Calculated properties

Compound & Symmetry & Case & Method & Remark & Result \\
\hline
Al$_3$Ti & I4/mmm & nitrogen interstitial, at 1 bar N$_2$, assuming no compound formation & r2SCAN+rVV10 on rescaled r2SCAN geometries & not checked against measurements; beyond the dilute limit, so only a formal value & log10 of the solubility in N atoms per host atom (100 °C) 9.3; log10 of the solubility in N atoms per host atom (400 °C) 3.1; log10 of the solubility in N atoms per host atom (800 °C) 0.3 \\
Co & P6$_3$/mmc & N bound to a monovacancy, FM, with equilibrium vacancies, at 1 bar N$_2$, compound formation neglected & RPBE & not checked against measurements & log10 of the solubility in N atoms per host atom (100 °C) -33.5; log10 of the solubility in N atoms per host atom (400 °C) -20.2; log10 of the solubility in N atoms per host atom (800 °C) -14.0 \\
Pt & Fm-3m & N bound to a monovacancy, equilibrium vacancies, 1 bar NH$_3$ + 1 bar H$_2$, compound formation excluded & RPBE on rescaled r2SCAN geometries & not checked against measurements; run without spin, though r2SCAN would give the crystal moments; a site further from the vacancy may bind it more & log10 of the solubility in N atoms per host atom (100 °C) -41.7; log10 of the solubility in N atoms per host atom (400 °C) -22.1; log10 of the solubility in N atoms per host atom (800 °C) -12.8 \\
V & Im-3m & N bound to a monovacancy, vacancies in thermal equilibrium, N$_2$ partial pressure of 1 bar, neglecting compound formation & r2SCAN+rVV10 on rescaled r2SCAN geometries & not checked against measurements; run without spin, though r2SCAN would give the crystal moments; a site further from the vacancy may bind it more; beyond the dilute limit, so only a formal value & log10 of the solubility in N atoms per host atom (100 °C) 3.9; log10 of the solubility in N atoms per host atom (400 °C) 0.5; log10 of the solubility in N atoms per host atom (800 °C) -1.0 \\
RhAl & Pm-3m & interstitial N, under 1 bar of N2, if no compound forms & r2SCAN+rVV10 on rescaled r2SCAN geometries & not checked against measurements & log10 of the solubility in N atoms per host atom (100 °C) -43.1; log10 of the solubility in N atoms per host atom (400 °C) -25.6; log10 of the solubility in N atoms per host atom (800 °C) -17.4 \\
Ru & P6$_3$/mmc & nitrogen interstitial, at 1 bar N$_2$, assuming no compound formation & PBEsol on rescaled r2SCAN geometries & the same calculation in r2SCAN missed its lab check on heats of solution & log10 of the solubility in N atoms per host atom (100 °C) -25.8; log10 of the solubility in N atoms per host atom (400 °C) -16.3; log10 of the solubility in N atoms per host atom (800 °C) -11.8 \\
Fe & Im-3m & nitrogen interstitial, FM order, NH$_3$/H$_2$ atmosphere with 1 bar of each gas, with compound formation suppressed & r2SCAN on rescaled RPBE geometries & the same calculation in RPBE missed its lab check on heats of solution; this functional tends to overestimate metals' moments; beyond the dilute limit, so only a formal value & log10 of the solubility in N atoms per host atom (400 °C) -0.8; log10 of the solubility in N atoms per host atom (800 °C) 0.4 \\
Ni & Fm-3m & interstitial N, ferromagnetic, under 1 bar each of NH3 and H2, if no compound forms & PBEsol on rescaled RPBE geometries & the same calculation in RPBE missed its lab check on heats of solution & log10 of the solubility in N atoms per host atom (100 °C) -16.9; log10 of the solubility in N atoms per host atom (400 °C) -8.9; log10 of the solubility in N atoms per host atom (800 °C) -4.9 \\
RuAl & Pm-3m & interstitial N, under 1 bar of N2, if no compound forms & r2SCAN & not checked against measurements & log10 of the solubility in N atoms per host atom (100 °C) -10.5; log10 of the solubility in N atoms per host atom (400 °C) -7.8; log10 of the solubility in N atoms per host atom (800 °C) -6.5 \\
Cu & Fm-3m & N trapped at a vacancy, vacancies in equilibrium, under 1 bar of N2, if no compound forms & r2SCAN & not checked against measurements & log10 of the solubility in N atoms per host atom (100 °C) -40.8; log10 of the solubility in N atoms per host atom (400 °C) -24.2; log10 of the solubility in N atoms per host atom (800 °C) -16.4 \\
Pd2Si & P-62m & interstitial N, under 1 bar of N2, if no compound forms & r2SCAN+rVV10 on rescaled r2SCAN geometries & not checked against measurements & log10 of the solubility in N atoms per host atom (100 °C) -29.6; log10 of the solubility in N atoms per host atom (400 °C) -18.4; log10 of the solubility in N atoms per host atom (800 °C) -13.1 \\
Ti & P6$_3$/mmc & N bound to a monovacancy, vacancies in thermal equilibrium, N$_2$ partial pressure of 1 bar, neglecting compound formation & PBEsol on rescaled r2SCAN geometries & not checked against measurements; a site further from the vacancy may bind it more; beyond the dilute limit, so only a formal value & log10 of the solubility in N atoms per host atom (100 °C) 21.0; log10 of the solubility in N atoms per host atom (400 °C) 10.0; log10 of the solubility in N atoms per host atom (800 °C) 4.9 \\
Rh & Fm-3m & N bound to a monovacancy, equilibrium vacancies, 1 bar NH$_3$ + 1 bar H$_2$, compound formation excluded & r2SCAN & not checked against measurements & log10 of the solubility in N atoms per host atom (100 °C) -42.9; log10 of the solubility in N atoms per host atom (400 °C) -22.9; log10 of the solubility in N atoms per host atom (800 °C) -13.4 \\
TiSi2 & Fddd & interstitial N, under 1 bar each of NH3 and H2, if no compound forms & RPBE on rescaled r2SCAN geometries & not checked against measurements & log10 of the solubility in N atoms per host atom (100 °C) -20.0; log10 of the solubility in N atoms per host atom (400 °C) -10.6; log10 of the solubility in N atoms per host atom (800 °C) -6.1 \\
Ni$_3$Si & Pm-3m & nitrogen interstitial, at 1 bar N$_2$, assuming no compound formation & r2SCAN+rVV10 on rescaled r2SCAN geometries & not checked against measurements & log10 of the solubility in N atoms per host atom (100 °C) -31.2; log10 of the solubility in N atoms per host atom (400 °C) -19.7; log10 of the solubility in N atoms per host atom (800 °C) -14.3 \\
W & Im-3m & N bound to a monovacancy, equilibrium vacancies, 1 bar NH$_3$ + 1 bar H$_2$, compound formation excluded & r2SCAN & not checked against measurements & log10 of the solubility in N atoms per host atom (100 °C) -40.1; log10 of the solubility in N atoms per host atom (400 °C) -21.3; log10 of the solubility in N atoms per host atom (800 °C) -12.4 \\